First-principles data

* hcp Os (11-23)[1-100] symmetric tilt grain boundary: PBEsol (remark: the same calculation in r2SCAN missed its lab check) grain boundary energy 2.448 J/m²
* one Ru atom on free-standing pristine monolayer 1H-TaS2, where it lands, in a periodic sheet of 48 atoms: rev-vdW-DF2 work function (on the atom's side) 5.80 eV
* bare tungsten(110), reaction Hf(NMe2)4 → C8H23HfN4* + H* (by C-H scission; Hf(NMe2)4 = tetrakis(dimethylamido)hafnium) at a full inhibitor layer of 2,2,6,6-tetramethyl-3,5-heptanedione (enol) (bound by Hthd → C11H19O2* + ½ H2; 1.3 per nm²), at a gas pressure of 10 Pa, in a 1.48 nm² simulation cell: transition-state theory on rev-vdW-DF2//r2SCAN+rVV10 (remark: not checked against measurements; with estimated vibrations) Arrhenius activation energy of the reaction from the adsorbed state (250 °C) 0.86 eV, log10 of the rate constant of the reaction from the adsorbed state in s⁻¹ (250 °C) 0.2, log10 of the reaction probability per collision (250 °C) -13.1
* cubic SrTiO3, substitutional silicon impurity at the titanium site, chemical potentials referenced to the elemental phases: HSE06 (remark: a hybrid suits this metal reservoir poorly; not checked against measurements) formation energy with Fermi level in mid gap 2.24 eV, most stable charge with Fermi level in mid gap 0.00 e, formation energy with Fermi level at valence band top (charge +2) 0.76 eV, formation energy with Fermi level at valence band top (charge 0) 2.24 eV
* reaction Ru(CH2CHCHCH2)(PhEt)* → Ru(CH2CHCHCH)(PhEt)* + H* on Ru(0001) precovered with 0.6 PhEt per nm², 1.59 nm² cell, PhEt: ethylbenzene: harmonic transition-state theory on RPBE//rev-vdW-DF2 (remark: may be too fast, as any rise to the separated fragments isn't counted) log10 of the reaction probability per collision from the gas (300 °C, if the layer doesn't block it) -10.7
* clean TiO2 anatase (101), ordered monolayer of the carboxylic acid C12H24O2 (R-COOH → RCOO* + H*, R = undecyl, H* on a surface anion), 2-molecule cell, 3.45 molecules/nm²: r2SCAN+rVV10 on rev-vdW-DF2 geometries (remark: this kind of calculation missed its lab check; such changes were mostly too negative) change in work function on coating (the step in the vacuum level, with no band bending) -1.04 eV
* hexagonal La2O3, substitutional fluorine impurity at the oxygen site, charge 0, spin 1/2, on the O site with 6 La at a mean 2.73 Å, about C3v symmetry, nucleus: La with 7 O at 2.35 to 2.73 Å, 3.88 Å from the atom with the most spin, mean of 3 alike: DD-PBE0 on HSE06 geometries (remark: this charge is never the stable one; the defect's images may have set the spin's place) net spin on the atom (in its Voronoi cell) 0.001 electrons
* wurtzite AlN doped with O (6.25% of anion sites), charge-compensated by cation vacancies (2.08% of cation sites), (0001) film at +1% biaxial strain, Al47N45O3 cell, single domain: LDA (remark: not checked against measurements) piezoelectric constant e33 1.82 C/m², piezoelectric constant e31 -0.68 C/m², piezoelectric constant e15 -0.30 C/m², piezoelectric constant e31,f of a clamped film -1.30 C/m²